HSE06 hybrid DFT predicts that the (11-20) surface of NiAl5 (P-3m1) (7.0 Å film) has a work function of 4.20 eV.
HSE06 hybrid DFT gives a (010) slab of Sr2Ag2Ge (C2/c, no. 15) (8.9 Å film) a work function of 2.85 eV.
r2SCAN meta-GGA gives a (100) slab of CrFe2Pd8 (C2/m, no. 12) (13.2 Å film) (remark: not the ground state) a work function of 4.38 eV.
HSE06 hybrid DFT predicts that the (11-20) surface of RuRh3Co2 (P3m1) (6.6 Å film) (remark: doubtful) has a work function of 4.40 eV.
vdW-DF-cx gives a (100) slab of Hf2Ti4In3 (C2/m, no. 12) (6.9 Å film) a work function of 3.45 eV.
WC predicts that a (110) slab of Co4Pt5Zn (P4/mmm, no. 123) (3.8 Å film) has a work function of 5.04 eV.
HSE06 hybrid DFT predicts that a (100) slab of Sc3NiC4 (Immm, no. 71) (6.8 Å film) has a work function of 3.74 eV.
r2SCAN meta-GGA predicts that a (001)-oriented film of Cu2Al (about 11 Å thick, with Sn for the outermost Al) has a work function of 4.50 eV.
DFT (PBEsol) gives a (101) slab of BaIr2B2 (I4/mmm, no. 139) (7.4 Å film) a work function of 4.34 eV.
DFT (PBEsol) gives a (001) slab of Y2GaTe (Cmcm, no. 63) (8.2 Å film) a work function of 3.32 eV.
r2SCAN meta-GGA predicts that a (001) slab of Ti5NbZn6 (Immm, no. 71) (11.9 Å film) (remark: doubtful) has a work function of 3.81 eV.
r2SCAN meta-GGA gives a (010) slab of MgMnZn6 (Amm2, no. 38) (12.4 Å film) (remark: doubtful) a work function of 3.91 eV.
r2SCAN meta-GGA predicts that a (100) slab of ordered Mg0.75Zn0.25Ga (Immm, no. 71) (7.5 Å film) has a work function of 3.43 eV.
HSE06 hybrid DFT predicts that a (100) slab of SrNi4In2 (I4/mcm, no. 140) (7.8 Å film) has a work function of 4.04 eV.
vdW-DF3-opt1 gives a (100) slab of ZrCoBC (P4/nmm, no. 129) (10.1 Å film) a work function of 4.56 eV.
DFT (PBEsol) predicts that a (100) slab of Ga8Al3 (C2/m, no. 12) (4.3 Å film) has a work function of 4.45 eV.
r2SCAN meta-GGA predicts that a (101) slab of Y2Au2Bi (P4/mbm, no. 127) (10.3 Å film) has a work function of 3.29 eV.
vdW-DF gives a (001) slab of GaO (P41212, no. 92) (6.7 Å film) a work function of 5.56 eV.
v2-sregTM gives the (010) surface of YZrSe3 (P21/m) (5.7 Å film) a work function of 4.34 eV.
DFT (PBEsol) predicts that a (100)-oriented film of Ca2AgIn (about 10 Å thick ({110} on the underlying cubic axes), with Sr for the outermost Ca) has a work function of 2.90 eV.
HSE12 predicts that a (110)-oriented film of ordered W0.5Mo0.5Ge2 (about 9 Å thick, with Ta for the outermost Mo) has a work function of 4.15 eV.
DFT-LDA gives Cl(S)⁰ in a sheet of AlSCl (36-atom cell) (remark: doubtful) a work function of 4.23 eV.
DFT (PBEsol) predicts that a (110) slab of Ti4TaAl5 (P2/m, no. 10) (7.7 Å film) has a work function of 3.89 eV.
In experiments on the (111) surface of Ni (Fm-3m), the work function is 5.2 eV ((111) face). r2SCAN meta-GGA predicts that a (111) slab of Ni (Fm-3m, no. 225) (14.0 Å film) has a work function of 4.90 eV.
r2SCAN meta-GGA gives a (001) slab of Ti5Ni6Al (Immm, no. 71) (12.0 Å film) a work function of 4.01 eV.
r2SCAN+D3(BJ)-ATM gives a (10-10) slab of CaMgCu (P-62m, no. 189) (19.5 Å film) a work function of 2.80 eV.
HSE06 hybrid DFT gives a (11-20) slab of Sc2Au4ZnGa (R-3m, no. 166) (11.5 Å film) a work function of 4.23 eV.
HSE06 hybrid DFT predicts that the (11-20) surface of Ti4GaSn (P-6m2) (9.2 Å film) has a work function of 4.47 eV.
HSE06 hybrid DFT gives a (010) slab of Sr2AgAl (P21/m, no. 11) (9.3 Å film) a work function of 2.83 eV.
MS-PBEl predicts that a (110) slab of Mg3Ir2Ag (P4/mmm, no. 123) (9.0 Å film) has a work function of 4.23 eV.
HSE06 hybrid DFT gives a (100) slab of Ca2Pd3Sb2 (C2/m, no. 12) (9.9 Å film) a work function of 3.62 eV.
HSE06 hybrid DFT predicts that a (11-20) slab of Zr2B (R3m, no. 160) (9.5 Å film) (remark: doubtful: the cells may differ in a second way, such as a distortion that only some of them made, so their differences needn't come from the stated change) has a work function of 3.21 eV.